Computed values

| Formula | Space group | Theory | Energy of formation [eV/atom] | observed |
|---|---|---|---|---|
| VIrGa | P-62m | r²SCAN | -0.5 | - |
| intermetallic Hf6Co5Ni | Immm, no. 71 | r²SCAN | -0.4 | - |
| titanium vanadium silicide TiVSi | Pnma, no. 62 | r²SCAN | -0.7 | - |
| intermetallic CaY3Ir | P2_1/m, no. 11 | r²SCAN | -0.4 | - |
| palladium sulfide Pd13S3 | Fd-3m, no. 227 | r²SCAN | -0.1 | - |
| SrSc2MgAu4 | R-3m | r²SCAN | -0.7 | - |
| K2FeMo2O8·2H2O | P-1 | r²SCAN+U | -1.8 | - |
| rubidium disilicate | C2/c, no. 15 | r²SCAN | -2.7 | Rb2Si2O5 (phase not stated): formation enthalpy -587.5 kcal/mol (298 K) |
| Rb3Ce2HfSe6 | C2/m | r²SCAN+rVV10 | -1.8 | - |
| intermetallic AgAu5Al | P4/mmm, no. 123 | r²SCAN | -0.2 | - |
| strontium lanthanum manganese oxide Sr4LaMn5O13 | P2/m, no. 10 | r²SCAN+U | -2.7 | - |
| TlW(PO4)2 | P-1 | r²SCAN+U | -2.2 | - |